| formula | symmetry | theory | ionization energy [eV] |
|---|---|---|---|
| Li$_2$CuO$_2$ (101) | Immm | r²SCAN+U+rVV10 | 3.7 |